First-principles data

CaRh2GeP (#107), neutral Ca vacancy, vs. pure elements, 25 atoms/cell by vdW-DF-cx (remark: doubtful: it includes the strain energy of another functional's geometry) -> formation enthalpy 3.26 eV
Cs2NaMnH6 (P-3m1), (11-20) surface, 6.2 Å film by MS0 -> electron affinity 1.13 eV
Fe4Al3Si (iron aluminum silicide) (#123), Pb-on-Al substitution (14-fold site), on 1 of 12 sublattice sites by r2SCAN -> density of states N(E) averaged over approximately EF ± 0.4 eV 0.754 states/eV per atom, spin polarization near EF -38.87 %, total spin magnetic moment of the cell 6.734 Bohr magnetons, maximum atom-resolved spin moment 1.061 Bohr magnetons
Sn3Ge4Si5 (#8), neutral Si vacancy (next to 1 Ge and 3 Sn), vs. pure elements, 24 atoms/cell by HSE06 (remark: doubtful: it includes the strain energy of another functional's geometry) -> formation enthalpy 1.55 eV
InAlPSb (#9), (0 1 0) surface plane, 4.2 Å thick film by HISS+SOC -> electron affinity 3.51 eV
intermetallic PtIn6 (#123), Fe-on-Pt substitution, on 1 of 4 sublattice sites by MACE-MPA-0 (machine-learned potential) -> energy of substitution 2.06 eV
Fe6Pt2PdNi (P4mm), Ru substituting for Fe (site 1 of 6), 16.7% Ru by SOGGA -> density of states N(E) averaged over approximately EF ± 0.4 eV 0.967 states/eV per atom, spin polarization near EF -30.86 %, total spin magnetic moment of the cell 13.85 Bohr magnetons, maximum atom-resolved spin moment 2.816 Bohr magnetons
Na2CdGeSe4 (#82), neutral Na vacancy (site 1 of 2), vs. pure elements, 32 atoms/cell by MACE-MPA-0 (machine-learned potential) -> formation enthalpy 2.02 eV
intermetallic Sr2PdGa10 (#139) by HSE06 -> density of states N(E) averaged over approximately EF ± 0.4 eV 0.226 states/eV per atom
La2AuSb4 (lanthanum gold antimonide) (#115), neutral Au vacancy, vs. pure elements, 28 atoms/cell by PBEsol -> formation enthalpy 1.14 eV
intermetallic RhPd, thin (0001)-oriented layer, approximately 9 Å in thickness, {0001}-oriented with respect to the parent hexagonal axes by PBEsol -> work function Φ 5.24 eV
intermetallic Ta2TiNb12 (#87) by SevenNet-0 (machine-learned potential) -> GH 7.50 GPa, Hill Young's modulus EH 22.19 GPa, elastic stiffness constant C11 189.8 GPa, elastic stiffness constant C12 169.5 GPa, elastic stiffness constant C13 154.8 GPa, elastic stiffness constant C33 205.3 GPa
Sc2BiSbTe6 (#8), neutral interstitial Sc, vs. pure elements, 30 atoms/cell by r2SCAN+D3(BJ) -> formation enthalpy -1.52 eV
WRuNi2 (I-4m2), (100) surface, 7.4 Å film by r2SCAN+rVV10 -> surface energy σ 3.47 J/m²
Bi2Pd (Fm-3m), (110) surface, 14.3 Å film by HSE06 (remark: doubtful) -> density of states N(E) averaged over approximately EF ± 0.2 eV 0.469 states/eV per atom
intermetallic SrCa6Mg2 (#123) by HSE06 -> density of states N(E) averaged over approximately EF ± 0.4 eV 0.856 states/eV per atom